crystal  case  functional  remark  ¹¹⁵In C_Q [MHz]  EFG asymmetry parameter η
amorphous InGaZnO4 of low density (4.75 g/cm³)  In atom (bonded to 6 O; 3.09 Å from the defect) at interstitial H (charge +1; as a hydroxyl; nearest metals Zn at 2.3 Å, Zn at 2.4 Å, In at 2.6 Å, Zn at 2.7 Å and Ga at 2.9 Å)  DFT-r2SCAN  such values missed their lab check, which had only other elements; a learned potential made the glass  139  0.68